Ta2C (space group P-3m1), dissolved Mg, rich limits set by the pure elements or spontaneous vacancies, ignoring other compounds | RPBE on r²SCAN geometries (remark: the same calculation in r2SCAN missed its lab check) | equilibrium Ea for Ta-vacancy-assisted diffusion from the ground-state site, Ta-rich: 8.00 eV | C-rich equilibrium activation enthalpy of diffusion via V_Ta, with its most stable site as the zero of energy: 7.01 eV
TaN (space group P-62m), dissolved In, rich limits set by the pure elements or spontaneous vacancies, ignoring other compounds | r2SCAN (remark: this method missed its lab check; may not be converged with the cell's size; this route is in doubt) | equilibrium Ea for Ta-vacancy-assisted diffusion from the ground-state site, Ta-rich: 7.35 eV | N-rich equilibrium activation enthalpy of diffusion via V_Ta, with its most stable site as the zero of energy: 4.65 eV